Simulation summary

With r2SCAN+rVV10, we obtain for Zr3SrN4 (Pm-3m, cubic) a bulk modulus K of 216 GPa. With the study of a defect in DD-RSH-CAM (with r2SCAN+rVV10's lattice and size correction), we obtain for a H interstitial in ordered Mg0.25Hg0.75S (P-43m, cubic) a formation energy of interstitial H⁺ with the Fermi level at the valence band maximum (DD-RSH-CAM, H2 gas reference) of -0.34 eV. With a learned potential (on structures that it relaxed and DFT didn't), we obtain for brunogeierite (Fe2GeO4) (ion: Cu, by: interstitial, directions: 1) a lowest barrier to long-range interstitial Cu migration from a machine-learned interatomic potential of 0.117 eV. With r2SCAN+rVV10, we obtain for In3Se2S2 (R-3m, rhombohedral) a net spin moment of 0.0 μ_B/atom. With HSE06, we obtain for Cu3PSe2S2 (Pmn21, orthorhombic) a computed band gap of 1.8 eV. With the study of doping limits (r2SCAN, against HSE06's band edges), we obtain for ZnMg2As2 (P3m1, trigonal) an n-type doping limit below the CBM of 0.20 eV, a p-type Fermi-level pinning energy above the valence-band maximum of -0.38 eV and a higher of the two doping limits, each measured into the gap from its band edge of 0.20 eV. Calculations on Sn6CoGd2 (Cmmm, orthorhombic) with r2SCAN yield a bulk modulus K of 67 GPa. Calculations on V5GeSi2 (Fmmm, orthorhombic) with r2SCAN yield a D_calc of 6.09 g/cm^3, an energy relative to competing phases of -1 meV atom⁻¹, a cohesive energy of 5.14 eV/atom and a total density of states (TDOS) at EF of 0.54 per eV per atom. With r2SCAN, we obtain for V5Nb3(114) surface (Cmmm, orthorhombic) a surface energy of 2.2 J/m². Calculations on a neutral Ag vacancy in SnCdAg2Te2Se2 (C2, monoclinic) (Ag-rich chemical potentials) with r2SCAN+rVV10 yield a defect formation energy of 0.4 eV. With r2SCAN, we obtain for a neutral Se vacancy in BeAg2GeSe4 (I-4, tetragonal) (Se-rich chemical potentials) a defect formation energy of 1.9 eV. With r2SCAN, we obtain for SrTi(BO3)2 (R-3) an E_f of -3.0 eV/atom. Calculations on double perovskite PtZnLa2O6 with r2SCAN+U, scaled to measurement yield a Mn²⁺ emission energy (r2SCAN+U) of 1.66 eV. Calculations on Zr5O2N(311) surface (C2/c, monoclinic) with r2SCAN (remark: on (311), next to Zr) yield a r2SCAN H2* dissociation barrier of 0.05 eV, a r2SCAN energy of H2 fragments coadsorbed on neighboring sites of -2.16 eV and an ETS(H2 dissociation, r²SCAN) of -0.43 eV. Calculations on BeCu2GeSe4 (I-4, tetragonal) with HSE06 yield a computed min. direct gap of 1.45 eV and a computed E_gap with SO coupling of 1.31 eV. Calculations on CoIn8V7O32 (Fmm2) with r2SCAN yield a bulk modulus K of 87 GPa. With r2SCAN, we obtain for SnCu5La(010) surface (Pnma, orthorhombic) a surface energy of 1.2 J/m². With HSE06, we obtain for GaHgSbTe (Pmn21, orthorhombic) a mean atomic volume of 32 Å^3/atom. With r2SCAN+rVV10, we obtain for chalcopyrite InAgSe2 a rigidity modulus of 12 GPa and a Young's modulus of 34 GPa. Calculations on LaCu3Si2 (C2/m) with RPBE (remark: +1.55 eV on another face) yield a RPBE adsorption energy of H relative to that of S of 1.81 eV. Calculations on Mn2Ge3O8 (C2/m, monoclinic) with r2SCAN+U+rVV10 yield a D_calc of 5.47 g/cm^3 and an energy relative to competing phases of 10 meV atom⁻¹. With HSE06, we obtain for KLuO2 (R-3m) a computed band gap of 5.5 eV. Calculations on BiGdSrBaO6 (P-1, triclinic) with HSE06 yield a computed band gap of 3.6 eV. With r2SCAN, we obtain for a P interstitial in Rh2As (Pnma, orthorhombic) a relaxation volume Ω_rel of an interstitial phosphorus atom of 30.0 Å³ and a change in the cell's net magnetic moment due to a single phosphorus interstitial of 0.00 μ_B.